DFT results

With HSE, we obtain for an interstitial C atom in diamond cubic silicon in No. 227 (charge +1, spin 1/2, about C2v symmetry, nucleus: Si with 4 Si at 2.34 to 2.36 Å, 6.77 Å from the atom with the most spin, mean of 4 alike) (remark: the isotropic part lacks core polarization) an isotropic ²⁹Si hyperfine coupling a of -3.69 MHz and an axial ²⁹Si hyperfine coupling b (A∥ = a + 2b) of -0.28 MHz.